DFT results

formula; space group; theory; calculated density [g/cm³]; ΔE vs. competing phases [meV atom⁻¹]; E_coh [eV atom⁻¹]
KAsSe2; No. 2; r2SCAN+rVV10; 3.73; 28; 3.03